Calculated properties

| Formula | Space group | System | Theory | Remark | Result |
|---|---|---|---|---|---|
| HgCd2S3 | Cc | Ge on S's site | the study of a defect (r2SCAN+rVV10, against HSE06's band edges) | - | E_f(defect) at EF = (EV + EC)/2 for the most favorable chemical potentials 2.46 eV |
| calcite-type InBO₃ | #167 | (101̄4)-oriented surface | HSE06, as a correction to r2SCAN+rVV10 | - | IP_HSE06 8.45 eV; electron affinity χ of the lowest-energy surface calculated with HSE06 3.66 eV |
| monoclinic Ca₁₆IrSi₇O₃₂ | #8 | - | r²SCAN | - | formation energy -3.15 eV atom⁻¹ |
| tetragonal SrMg₂In₂ | #139 | - | r2SCAN+rVV10 | - | formation energy -0.38 eV atom⁻¹ |
| rhombohedral Al4C3 | R-3m | - | r2SCAN+D4 | - | modulus of rigidity (G) 126 GPa; Young's modulus 304 GPa |
| YScAl | P63/mmc | - | r²SCAN | the magnetic order is undecided | net magnetization 0.20 μ_B/atom |
| triclinic Ag₈CuHg₄Ge₃O₁₆ | #1 | - | r²SCAN | - | theoretical E_gap 0.00 eV |
| orthorhombic Al₄SiC₄ | #62 | - | the study of doping limits (r2SCAN, against HSE06's band edges) | - | p-type dopability limit above the valence band edge 1.14 eV; n-type dopability limit below the conduction-band minimum (CBM) 0.50 eV |
| CaRuSn2 | Cmcm | - | r²SCAN | - | formation energy -0.43 eV atom⁻¹ |
| PbCl2-type ZrSb₂ | - | (210)-oriented surface | r²SCAN | - | surface energy γ 0.75 J m-2 |
| tetragonal BaTe₃ | #113 | - | derived from a search for surface states (r2SCAN+rVV10) | - | fraction of the bulk semilocal band gap retained at the surface 86 % |
| cubic Dy₃In₅O₁₂ | #230 | - | HSE06+D3 | - | atomic volume 13.3 Å³ per atom |